First-principles data

Calculations on SrBaO4 in C2/m with DFT-PBEsol yield a m$_{e}$* of 0.58 m_e.
Calculations on TaTi$_{3}$C$_{2}$Si$_{2}$ in Pmm2, #25 with SevenNet-l3i5 (machine-learned potential) (remark: without LO-TO splitting) yield an ω$_{max}$(Γ) of 656 cm^-1.
Calculations on BaMg$_{2}$H$_{6}$ in P4/mmm, #123 with DFT-PBEsol yield a min. optical phonon freq. at Γ (imag. as negative) of 155.9 cm^-1, an average ε$_{∞}$ of 4.006, a direction-averaged n(0) of 2.001 and an extraordinary minus ordinary refractive index of -0.147.
Calculations on ordered HgTe$_{0.75}$Se$_{0.25}$ in Pm, #6 with r²SCAN+D3(BJ) yield a hole effective mass (harmonic mean over directions) of 0.149 m_e, a maximum zone-centre vibrational frequency of the computational cell of 171.9 cm^-1 and a ΔH$_{mix}$ relative to HgSe (Pnma) and HgTe (Pnma) of 6.453 meV per atom.